Crystal	Symmetry	Case	Method	Result
Mg3Ni4Si4N3	I4/mmm, no. 139	-	r2SCAN meta-GGA	ρ 4.42 g/cm3; energy relative to the most stable decomposition products 297 meV/atom; cohesive energy per atom 4.63 eV/atom; total DOS at the Fermi energy 0.19 per eV per atom
NaNd3GeS7	P63, no. 173	-	r2SCAN meta-GGA	electron band mass 0.95 m_0
Sc3AgN	I4/mcm, no. 140	-	r2SCANh	ρ 4.98 g/cm3; energy relative to the most stable decomposition products -28 meV/atom
BaSm2CoO5	Immm	-	r2SCAN+U	ρ 7.31 g/cm3; energy relative to the most stable decomposition products -30 meV/atom
Cs2TiO3	Cmcm, no. 63	-	HSE06 hybrid DFT	calculated VBM–CBM gap 5.0 eV
MnPdTe4	C2/m, no. 12	element: Te	r2SCAN+rVV10	principal component of the electric field gradient at the tellurium nucleus 20.06 10²¹ V/m²; asymmetry parameter of the electric field gradient at the tellurium site 0.14
TbTi4N6	Cmcm, no. 63	-	r2SCAN meta-GGA	cell volume per atom 11 A^3/atom
HfNi2Al5	I4/mmm, no. 139	-	r2SCAN meta-GGA	heat of formation -0.6 eV/atom
Mg2NiZn3	R-3m	-	r2SCAN+rVV10	heat of formation -0.2 eV/atom
AgCdGaTe3	C2221, no. 20	-	DD-RSH-CAM with spin-orbit coupling	calculated DD-RSH-CAM minimum direct gap minus fundamental gap 0.00 eV
Ba5Sb2O2	P4/mmm, no. 123	-	HSE06 hybrid DFT	calculated minimum direct energy gap 0.88 eV; calculated band gap with SOC 0.69 eV; ρ 5.30 g/cm3; energy relative to the most stable decomposition products 35 meV/atom
FeCo6	R-3, no. 148	elements: metals	r2SCAN meta-GGA	lowest energy change on exchanging the positions of two dissimilar atoms -0.04 eV
Bi2SeS2	R-3m	-	G0W0@r2SCAN (with r2SCAN's spin-orbit coupling added)	calculated direct QP gap (G₀W₀+SOC) 0.66 eV; smallest vertical gap minus band gap by single-shot GW including spin-orbit effects 0.00 eV
TlCu6S4	I4/mmm, no. 139	-	r2SCAN meta-GGA	net magnetic moment μ 0.0 Bohr magnetons per atom
NiPt3Si4	P21/m, no. 11	interstitial Zn atom	r2SCAN meta-GGA	change in the cell's net magnetic moment due to a single zinc interstitial 0.00 Bohr magnetons
HgZn3Se4	P-43m	-	DFT-LDA	modulus of rigidity (G) 25 GPa; elastic modulus 68 GPa
CdCN2	I-42d, no. 122	-	r2SCAN meta-GGA	net magnetic moment μ 0.0 Bohr magnetons per atom
MnGaGe	Immm, no. 71	-	r2SCAN meta-GGA	lowest energy change on exchanging the positions of two dissimilar atoms -0.24 eV
Hf12Sn3MoO32	C2, no. 5	-	r2SCAN meta-GGA	modulus of rigidity (G) 82 GPa; elastic modulus 217 GPa
Ag3MnF7	Cm, no. 8	-	HSE06 hybrid DFT	calculated minimum direct energy gap 2.49 eV; calculated band gap with SOC 2.40 eV
BiInO2	Imma, no. 74	-	r2SCAN+rVV10	heat of formation -1.1 eV/atom
inverse perovskite Sc3AlC	-	-	r2SCAN meta-GGA	ρ 3.16 g/cm3; energy relative to the most stable decomposition products -145 meV/atom; cohesive energy per atom 5.35 eV/atom; total DOS at the Fermi energy 0.09 per eV per atom
Ga7BN8	Cm, no. 8	Zn atom occupying a Ga lattice site	r2SCAN, against HSE06's band edges	donor depth below Ec 2.69 eV; min(ET − EV, EC − ET) for the deepest defect level 0.71 eV; depth of the impurity acceptor level above the top of the valence band 0.71 eV
YP3O9	Cc, no. 9	-	r2SCAN meta-GGA	heat of formation -2.7 eV/atom